Ge2C3 in I-4m2, no. 119 by DFT-r2SCAN → volume per atom 11 Å³ per atom
CdZn4Te5 in P3m1 by DD-r2SCANH → calculated lowest direct band-gap energy E_dir 2.139 eV
BiLaO2Te in I4mm, no. 107, with the lattice vectors of LaYO2Te by DFT-PBEsol → average nearest-neighbor distance 2.542 Å, average Bi-site bond length (4 nearest neighbors) 2.312 Å
W3Zn in Pm-3n by WC → calculated bandgap 0.0 eV